Simulation summary

PBEsol on HSE06 geometries predicts that the F_{O}–Ti_{Hf} complex in m-HfO2 (charge -1, spin 1, on the O site with 3 Hf at a mean 2.08 Å, about C1 symmetry, nucleus: O with 2 Hf at 1.98 to 2.06 Å and 1 Ti at 2.13 Å, 2.13 Å from the atom with the most spin) has an a_iso(¹⁷O) of 2.64 MHz, an axial component of the ¹⁷O hyperfine tensor, (A∥ − A_iso)/2 of -0.62 MHz and a Voronoi spin population of the atom of 0.019 electrons.